Within MACE-MPA-0 (machine-learned potential), MnFe8Pt3Pd4 (P4mm, tetragonal) (with the lattice vectors of MnFe8Co3Pd4) is found to have a bulk modulus B0 of 228 GPa.
Ca3Y (Cmmm) (at 4 GPa) was studied in GGA-PBEsol, where its N(E) within ~0.2 eV of EF equals 1.624 states/eV per atom and its avg. Fermi velocity vF equals 1.542 10⁵ m/s.
Within GGA-PBEsol, BaTi2AlO6 (Cm) (-2% uniaxial strain along [001]) is found to have a volume of 11 Å³/atom.
Within GGA-PBEsol, Sr2CuFeO3Se (P4/nmm, tetragonal) is found to have a volume of 15 Å³/atom.